Calculated properties

When an adlayer of BH on Mo(111) (1.2 nm² cell) is calculated with rev-vdW-DF2 (remark: at best metastable in rev-vdW-DF2; a forced packing, past saturation), the Φ(θ = 23.3 nm⁻²) is 4.53 eV and the layer-averaged Bader charge of the adsorbates at a surface density of 23.3 nm⁻² is -0.25 e.
We ran r2SCAN+rVV10 on the reaction [C4H10O3P]* + HfCp(NMe2)3 → NMe2* + [C4H10O3P]Hf(C5H5)(NMe2)2* (HfCp(NMe2)3 = (cyclopentadienyl)tris(dimethylamido)hafnium) at a full inhibitor layer of butylphosphonic acid (bound by BuPO3H2 → PC4H10O3* + ½ H2; 5.4 per nm²) on clean Cu(111) (supercell area of 1.48 nm²) (remark: not checked against measurements; a product has no bond to the surface, and might desorb; a surface atom is drawn up, over an unknown barrier) and found that its final-state energy with products adsorbed, relative to reactants at infinite separation is 0.70 eV.
We ran RPBE//rev-vdW-DF2 on formation of cyclo[C(CHC)CCHCHCH]* and H* from cyclo[C(CHC)CHCHCHCH]* on the Ir(111) facet and found that its transition-state energy relative to the adsorbed reactant is 1.19 eV.
When Pca2₁ ZrO2 with 6.25% Ti on the cation sites (ε_xx = ε_yy = +1% referred to the polar phase's (001) plane, this phase's own lowest-energy orientation, one SQS realization, Zr30Ti2O64) is calculated with HSE06 on r2SCAN+rVV10 geometries (remark: not checked against measurements), the HOMO energy relative to the polar Pca2_1 film, anion-aligned is -0.01 eV and the ΔE_CBM vs polar Pca21 film (anion alignment) is 0.00 eV.
When tetrakis(ethylmethylamido)hafnium adsorbed on a full inhibitor layer of trimethoxy(propyl)silane (bound by Si(nPr)(OMe)3 + H* → SiC5H13O2* + CH4O; 2.5 per nm²), less one molecule per cell, on amorphous HfO2 with 6.7 OH/nm² (supercell area of 1.19 nm²) is calculated with HSE06-D3(BJ)//r2SCAN+rVV10 (remark: not checked against measurements; crowded by its periodic images; one patch of a glass that a learned potential made), the molecular adsorption energy (negative if bound) is -1.08 eV.
When a substitutional Ti impurity at the In site in indium monophosphide (lowest-energy configuration for each charge state) is calculated with DD-r2SCAN, the relaxation volume in charge state 0 is -5.3 Å3, the lowest (most negative or least positive) strain derivative of the formation energy among defect orientations, (001) biaxial tension, q = 0 is 13 meV/%, the max. slope of formation energy vs. (001) biaxial tensile strain across orientational variants of the defect, charge 0 is 38 meV/%, the dE_f/dε for uniaxial stress ∥ [110] (ε > 0 in tension, q = 0, min. over orientations) is 7 meV/% and the highest slope of formation energy vs. tensile strain among defect orientations, uniaxial stress along [110], charge 0 is 19 meV/%.
We ran scalar-relativistic LDA on the Co + W system (two neutral atoms in free space) (lowest state found, E(AB) − E(A) − E(B)) (remark: not checked against measurements; lacks spin-orbit coupling, which matters here) and found that its V(r = 1 Å) is 124.8 eV, its V(r = 1.1 Å) is 71.12 eV, its V(r = 1.2 Å) is 39.10 eV, its V(r = 1.3 Å) is 20.02 eV, its V(r = 1.4 Å) is 8.823 eV and its V(r = 1.5 Å) is 2.366 eV.
When the Ruddlesden-Popper phase Ca3Zr2O7 ((001) film at 0% biaxial strain, space group Cmc21) is calculated with r2SCAN+rVV10 (remark: not checked against measurements), the effective CN of Zr atoms is 6, the maximum deviation of zirconium from its ideal crystallographic position is 0.13 Å and the maximum deviation of oxygen from its ideal crystallographic position is 0.70 Å.
We ran optB88-vdW//rev-vdW-DF2 on the reaction Al(Me-amd)(CH3)2* → Al(Me-amd)(CH3)* + CH3* on Al-terminated θ-CuAl2(001) (Me-amd: N,N'-dimethylacetamidinate) (remark: the same calculation in rev-vdW-DF2 missed its lab check; no saddle, as the path falls straight to the products) and found that its top of the proposed energy profile, referenced to the adsorbed reactant is 0.40 eV and its barrier along the proposed path, relative to the gas-phase reactant is -1.51 eV.
When an In atom (neighbours O at 2.13, 2.19, 2.22, 2.23, 2.23 and 2.29 Å; nearest metal Ga at 3.09 Å; 4.83 Å from the defect) at an O vacancy (charge +1; the missing O was bonded to 1 In and 2 Ga; nearest metals Ga at 1.7 Å, Ga at 1.7 Å, In at 2.6 Å, In at 3.6 Å and In at 3.9 Å) in a-In-Ga-O (cation ratio In:Ga = 1:1) is calculated with LAK on r2SCAN geometries (remark: a learned potential made the glass; this form is never the stable one in HSE06), the spin-up minus spin-down s-electron count in the atomic PAW sphere is 0.002 electrons, the p-orbital spin population in the atom's PAW sphere is 0.001 electrons and the spin-up minus spin-down d occupation in the atom's PAW sphere is 0.001 electrons.
When a C atom (in C14H17Ru; bonded to 3 C and Ru; C-C 1.44 to 1.50 Å, C-Ru 2.18 Å) of the adsorbed product of the step Ru(EtCp)2 → C14H17Ru* + H* (Ru(EtCp)2 dissociates at a C-H bond of an ethyl's CH3) on clean Ru(0001) (adsorbate coverage of 0.99 per nm²) is calculated with r2SCAN on r2SCAN+rVV10 geometries (remark: the product may have lower forms), the Bader atomic charge q(C) in the electronic ground state is -0.14 e, the QTAIM charge of C in the presence of the core hole, including the hole's charge is -1.17 e and the gain in QTAIM electron population of the adsorbate due to the core hole (exaggerates the charge transfer) is 0.70.
When an ordered alloy with Zn substituting for 1 of 16 Si atoms in elemental silicon (#227) (charge-neutral Si15Zn cell with F-43m symmetry, sheared on the (111) plane in the [11-2] direction, remaining stresses relaxed to zero) is calculated with DFT-r2SCAN, the strain normal to the shear plane at 21% shear strain is -0.5 %, the strain normal to the shear plane at 24.5% shear strain is -0.6 %, the strain normal to the shear plane at 28% shear strain is -0.7 %, the strain normal to the shear plane at 31.5% shear strain is -0.8 %, the strain normal to the shear plane at 35% shear strain is -1.2 % and the strain normal to the shear plane at 38.5% shear strain is -1.6 %.
When the Si–vacancy complex (Si(Ga)–Vac(N)) in gallium mononitride (N↑ − N↓ equivalent to 1 μB at q = +1 and 0 μB at q = 0) is calculated with DFT-HSE06 (remark: the pair isn't bound at some charges), the (+/0) donor level above the valence band is 2.81 eV and the (+/0) donor level below the conduction band is 0.41 eV.
We ran r2SCAN with semicore states on an O atom (bonded to 1 In and 2 Ga at 1.85 to 2.13 Å) (the 2nd highest in coupling of 3 such) in amorphous In-Ga oxide (In:Ga = 1:5) (defect-free, quenched sample 2) (remark: such values missed their lab check; a learned potential made the glass) and found that its oxygen-17 quadrupolar coupling C_Q is 5.76 MHz.
We ran rev-vdW-DF2 on the reaction WO2Cl2* + AlH3* → AlH3Cl* + WO2Cl* on W(110) (remark: this method missed its lab check; a pose with a barely broken bond is lower) and found that its E_a relative to separately adsorbed reactants is 1.08 eV.
When the B–Si complex (B(Si)–Si(N)) in beta-trisilicon tetranitride (#176) (charge +2, C1 symmetry, atom: the defect's B, with 3 N and 1 Si as neighbours) is calculated with DFT-r2SCAN, the Einstein frequency along the stiffest axis (all other atoms fixed) is 1036 cm⁻¹, the middle principal Einstein frequency of the atom with the rest of the lattice held fixed is 827 cm⁻¹ and the lowest principal Einstein frequency of the atom with the rest of the lattice held fixed is 584 cm⁻¹.
When an adlayer of atomic Ir on Si-terminated IrSi(011) (axes b < a < c) (A = 1.57 nm²) is calculated with optB88-vdW//rev-vdW-DF2 (remark: not checked against measurements; the surface itself rearranges; lies above a mixture of thinner and denser layers in rev-vdW-DF2), the adsorbate formation energy averaged over the layer, 2.5 nm⁻², taking Ir(s) as the zero of energy for Ir is 1.01 eV, the adsorbate formation energy averaged over the layer, 5.1 nm⁻², taking Ir(s) as the zero of energy for Ir is 0.91 eV and the adsorbate formation energy averaged over the layer, 7.6 nm⁻², taking Ir(s) as the zero of energy for Ir is 0.82 eV.
When dissolved W in TiAl3 (I4/mmm) (rich limits set by the pure elements or spontaneous vacancies, ignoring other compounds) is calculated with optB86b-vdW on r2SCAN geometries (remark: the same calculation in r2SCAN missed its lab check; this route is in doubt), the Q (V_Al mechanism, equilibrium, Ti-rich, from the most stable site) is 2.68 eV and the equilibrium activation energy for diffusion by the Al vacancy mechanism, relative to its most stable site (Al-rich limit) is 5.34 eV.
When 4H-carborundum (#186) (4H structure, single-mode relaxation-time approximation at 300 K) is calculated with r2SCAN + Boltzmann transport (3- and 4-phonon and isotope scattering), the 10% accumulation frequency of the lattice thermal conductivity is 1.5 THz, the 50% accumulation frequency of the lattice thermal conductivity is 4.9 THz and the 90% accumulation frequency of the lattice thermal conductivity is 11 THz.
When gas-phase dissociative attachment (e + Si2H5(NiPr2) → SiH3 + SiH2(NiPr2)⁻) (parent molecule: (diisopropylamino)disilane) is calculated with B2GP-PLYP-D3(BJ)//ωB97X-D3(BJ) (remark: not checked against measurements), the thermochemical reaction threshold ΔE(0 K) is 2.11 eV.
When one H2O molecule in organosilicate glass (SiCOH) with CH3/Si = 1 (Si22C22O33H66 model) (energetically preferred site in one glass model, centered 2.29 Å from the nearest atom of the unperturbed network, closest approach H–O at 2.09 Å) is calculated with rev-vdW-DF2 on r2SCAN+rVV10 geometries (remark: not checked against measurements; the glass is a bond-switching model), the solution energy E_sol (gas-phase reference, negative = bound) is -0.40 eV.
We ran CCSD(T)//PBE0-D3(BJ) on the gas-phase reaction ZnCl(OMe) → ZnCl + OMe (remark: not checked against measurements) and found that its BDE_298 is 357.1 kJ/mol.
When MoPt2-type Pt2W (a is the shortest and c the longest lattice vector) is calculated with PBEsol + Boltzmann transport with electron-phonon scattering (remark: the same calculation in r2SCAN missed its lab check), the phonon-limited electrical resistivity along a at 295 K is 7.66 uOhm cm, the electron-phonon resistivity at 295 K along [010] is 17.3 uOhm cm, the electrical resistivity due to phonon scattering at 295 K, current along c is 30.6 uOhm cm, the phonon-limited electrical resistivity at 295 K from the direction-averaged conductivity is 13.6 uOhm cm and the carrier mean free path of the electrons at 295 K, as the ρλ product over the electron-phonon resistivity is 6.34 nm.
When an O atom (bonded to 1 In, 1 Ga and 2 Zn; 3.26 Å from the defect) at interstitial H (charge -1; as a hydroxyl; nearest metals Ga at 2.5 Å, Ga at 2.6 Å, Ga at 2.9 Å, Ga at 3.0 Å and Zn at 3.2 Å) in amorphous multicomponent oxide with In, Ga and Zn cations in a mole ratio of 1:2:1 is calculated with DFT-r2SCAN (remark: such values missed their lab check; a learned potential made the glass; metals trap two of the electrons, and in HSE06 such forms are almost never as stable as charge +1), the oxygen-17 quadrupolar coupling C_Q is -1.57 MHz and the asymmetry η_Q of the quadrupole coupling tensor is 0.71.
When HCl_ad on the Si termination of tetragonal MoSi2(112) already bearing N adatoms at an areal density of 9.7 nm⁻² (A = 1.24 nm²) is calculated with rev-vdW-DF2 (remark: this method missed its lab check on clean surfaces; the surface itself rearranges; an adsorbed state may be short-lived; only a state on top of the layer, and a chemisorbed one may have been missed; the layer has a lower arrangement that the search missed; may include a further rebuilding of the surface), the surface binding energy of the adsorbate, E_b (negative if bound) is -0.38 eV.
When atomic F adsorbed on diamond(111), with one H on each top C atom (coverage 1.14 per nm², reacted: HF (with H from the surface, unbound)) is calculated with r2SCAN+rVV10 (remark: not checked against measurements; other products may be lower), the E_ads for reactive adsorption from the gas phase (negative if exothermic) is -2.10 eV.
We ran DFT-HSE06 on interstitial Al in tetragonal BaTiO3 (P4mm) (with the pure elements as reservoirs) (remark: the perfect host is probably unstable at 0 K; a lower state may be missing; not checked against measurements) and found that its formation energy with the Fermi level at midgap is -2.07 eV, its most stable charge state with the Fermi level at midgap is 3 e and its formation energy E_f of the defect with charge +3 for a Fermi level at the top of the valence band is -7.12 eV.
We ran ωB97M-V//ωB97X-D3(BJ) on the addition reaction MoOCl4 + H2O → Mo(OH)2Cl4 in the gas phase and found that its quantum tunnelling correction factor at 100 °C from the Eckart model for the highest transition state is 4, its quantum tunnelling correction factor at 200 °C from the Eckart model for the highest transition state is 2.2, its quantum tunnelling correction factor at 300 °C from the Eckart model for the highest transition state is 1.7 and its quantum tunnelling correction factor at 400 °C from the Eckart model for the highest transition state is 1.5.
We ran r2SCAN with spin–orbit coupling on beta-nickel diarsenide (r2SCAN-relaxed structure, c < a < b) and found that its specific Sharvin conductance, (001) plane is 0.468 ×10¹⁵ S/m², its specific Sharvin conductance, (100) plane is 0.401 ×10¹⁵ S/m², its specific Sharvin conductance, (010) plane is 0.420 ×10¹⁵ S/m², its specific Sharvin conductance, (110) plane is 0.414 ×10¹⁵ S/m², its specific Sharvin conductance, (101) plane is 0.476 ×10¹⁵ S/m² and its specific Sharvin conductance, (011) plane is 0.463 ×10¹⁵ S/m².
When the gas-phase ion-pair formation e⁻ + NiCl2(thf) → NiCl(thf)⁺ + Cl⁻ + e⁻ (thf: tetrahydrofuran) is calculated with PBE0-D3(BJ)//ωB97X-D3(BJ) (remark: not checked against measurements), the thermochemical reaction threshold ΔE(0 K) is 7.19 eV.
When the gas-phase EI fragmentation InCl2Br + e⁻ → [InCl2]⁺ + Br + 2e⁻ is calculated with PBE0-D3(BJ)//ωB97X-D3(BJ) (remark: not checked against measurements), the thermochemical reaction threshold ΔE(0 K) is 11.28 eV.
We ran DFT-r2SCAN on an additional iridium atom in the amorphous Ru50Ti50 matrix (atom relaxed after insertion at the largest voids, unweighted mean over sites) (remark: a learned potential made the glass) and found that its Bader charge of Ir at the transition state of the easiest hop is -1.46 e, its volume assigned to iridium by Bader partitioning at the transition state of the lowest-activation-energy hop is 21.9 Å3, its local magnetic moment of Ir at the transition state of the lowest-barrier jump is 0.0 Bohr magnetons and its first-neighbor distance of Ir at the saddle of the hop with the lowest activation energy is 2.39 Å.